Computed values

When LiGaTiS4 [I-4, tetragonal] is calculated with DFT-r2SCAN, the calculated band gap is 1.70 eV.